TeSe2 (R-3m); revM06 (remark: doubtful); theoretical minimum direct band gap 1.443 eV
ScAlF6 (Fm-3m); DFT (PBEsol) (remark: doubtful); me* 6.02 mₑ
CoSiSO2 (Pmc21), at 4 GPa; HSE06 hybrid DFT; net spin moment 0.20 Bohr magnetons per atom
Cd2Hg2STe3 (R3m); Stillinger-Weber (force field); C44 17.14 GPa; Poisson's ratio (Voigt–Reuss–Hill average) 0.322; polycrystalline P-wave velocity 3.252 km/s; transverse wave speed cT in a polycrystalline solid 1.667 km/s; elastic Debye temperature θD 176.2 K
MnVF6 (R-3); PET-OMat-S (machine-learned potential) (remark: without LO-TO splitting); top zone-centre optical mode 575 cm⁻¹
TaVNbRu (P4mm), on the lattice of TaVMoRu; DFT (PBEsol); electronic density of states near the Fermi level (within about 0.2 eV) 0.660 states/eV per atom; Fermi-surface average of vF 4.177 10⁵ m/s
lutetium dititanate (C2/m), +1.5% uniaxial strain along [001]; DFT (PBEsol); energy relative to the unstrained structure 1.217 meV atom⁻¹; σ (uniaxial, tension positive) 1.869 GPa
B4N3As (P3m1); r2SCAN meta-GGA; average volume per atom 7.6 Å^3/atom